Calculated properties

When K2CuCoF6 (space group P4/mmm) is calculated with r2SCAN+U, the F 2p orbital occupancy per atom is 5.7 and the barycentre of the filled part of the F 2p band referenced to the Fermi energy is -4.96 eV.